First-principles data

1. W(110) (clean surface), reaction HfCp(NMe2)3 → Hf(C5H5)(NMe2)2* + NMe2* (HfCp(NMe2)3 = (cyclopentadienyl)tris(dimethylamido)hafnium) at a full inhibitor layer of benzotriazole (bound by benzotriazole → C6H5N3*; 2.0 per nm²), 1.48 nm² periodic slab model: r2SCAN+rVV10 (remark: an unconfirmed saddle) Hf–N distance of the forming or breaking bond in the activated complex 3.40 Å, N–W distance of the forming or breaking bond in the activated complex 2.25 Å
2. Cu(111) (clean surface), reaction Hf(NMe2)4 → Hf(NMe2)3* + NMe2* (Hf(NMe2)4 = tetrakis(dimethylamido)hafnium) at a full inhibitor layer of trichloro(propyl)silane (bound by Si(nPr)Cl3 → SiC3H7Cl2* + Cl*; 2.0 per nm²), 1.48 nm² periodic slab model: r2SCAN+rVV10 (remark: the inhibitors move aside, over an unknown barrier) Hf–N distance of the forming or breaking bond in the activated complex 3.49 Å, N–Cu distance of the forming or breaking bond in the activated complex 1.94 Å
3. Ru(0001) (clean surface), reaction Hf(NMe2)4 → Hf(NMe2)3* + NMe2* (Hf(NMe2)4 = tetrakis(dimethylamido)hafnium) at a full inhibitor layer of diethyl sulfide (bound by Et2S → C2H5S* + C2H5*; 2.5 per nm²), less one molecule per cell,, 1.57 nm² periodic slab model: r2SCAN+rVV10 (remark: the inhibitors move aside, over an unknown barrier) Hf–N distance of the forming or breaking bond in the activated complex 3.25 Å, Hf–Ru distance of the forming or breaking bond in the activated complex 2.69 Å, N–Ru distance of the forming or breaking bond in the activated complex 2.05 Å
4. Pt(111) (clean surface), reaction Hf(NMe2)4 → Hf(NMe2)3* + NMe2* (Hf(NMe2)4 = tetrakis(dimethylamido)hafnium) at a full inhibitor layer of butanethiol (bound by BuSH → C4H9S* + ½ H2; 5.4 per nm²), less one molecule per cell,, 1.67 nm² periodic slab model: r2SCAN+rVV10 (remark: a surface atom is drawn up, over an unknown barrier; an unconfirmed saddle; the inhibitors move aside, over an unknown barrier) Hf–N distance of the forming or breaking bond in the activated complex 2.85 Å, Hf–Pt distance of the forming or breaking bond in the activated complex 2.83 Å, N–Pt distance of the forming or breaking bond in the activated complex 2.68 Å
5. a-Si3N4 surface bearing 4.3 NH2 groups and 4.3 NH groups per nm², reaction N-H* + HfCl4 → N-HfCl3* + HCl at a full inhibitor layer of hexafluoroacetylacetone (enol) (bound by Hhfac + NH2* → C5HO2F6* + NH3; 1.7 per nm²), 1.16 nm² periodic slab model: r2SCAN+rVV10 (remark: one patch of a glass that a learned potential made; the slab has a lower form) Hf–N distance of the forming or breaking bond in the activated complex 2.07 Å, N–H distance of the forming or breaking bond in the activated complex 1.72 Å, Hf–Cl distance of the forming or breaking bond in the activated complex 3.78 Å, H–Cl distance of the forming or breaking bond in the activated complex 1.36 Å